Computed values

Q: What does HSE06 give for InCuO (P2_1/m, No. 11) (at 4.5 GPa)?
A: The electronic DOS in a window of about ±0.4 eV centered on the Fermi energy is 0.074 states/eV per atom.

Q: What does evGW@r2SCAN give for Mg2ZnSe2Te (I-4m2) (+3.38% shear strain between [100] and [001])?
A: The calculated band gap Eg is 3.41 eV.

Q: What does r²SCAN give for Ga2Al4P5As (Cm)?
A: The length of lattice vector a is 12.90 Å, the b is 3.889 Å, the unit cell dimension c is 10.99 Å, the crystal density is 3.176 g/cc, the mean nearest-neighbour distance is 2.371 Å and the lattice angle β of the conventional cell is 115.2 °.

Q: What does r2SCAN+rVV10 give for C3H6WN2O6 (P2_1/m, No. 11)?
A: The crystal density is 3.144 g/cc, the mean nearest-neighbour distance is 1.227 Å, the length of lattice vector a is 7.263 Å, the b is 6.671 Å, the unit cell dimension c is 8.356 Å and the lattice angle β of the conventional cell is 114.1 °.